Task: estimate the ωB97M(2)//PBE0-D3(BJ) result for the gas-phase reaction Sb(NEtMe)3 + NH3 → Sb(NH2)(NEtMe)2 + HNEtMe (remark: not checked against measurements; the barrier from the reactants' complex may be much higher).
Answer: Δ‡H (one step, 298 K, from separated reactants) 79.4 kJ mol⁻¹

Task: estimate the r²SCAN-D4//PBE0-D3(BJ) result for the gas-phase reaction SbH2(NMe2) → SbH + HNMe2 (remark: not checked against measurements; the products need a change of spin).
Answer: Δ‡H at 298 K (one step) 150.2 kJ mol⁻¹

Task: estimate the CCSD(T)//ωB97X-D3(BJ) result for the homogeneous gas reaction MoOCl3 + H → MoOCl2 + HCl (abstraction by H) (remark: the same calculation in ωB97M-V missed its lab check on activation energies; its basis overbinds saddles with such heavy atoms, so the barrier is probably too low).
Answer: 298 K activation enthalpy for the triplet channel measured from the separated-reactant asymptote 22.3 kJ mol⁻¹

Q: What does CCSD(T)//PBE0-D3(BJ) give for the gas-phase reaction Zr(OMe)3(OEt) → Zr(OH)(OMe)3 + C2H4 (remark: not checked against measurements)?
A: The Δ‡H at 298 K (one step) is 279.1 kJ mol⁻¹.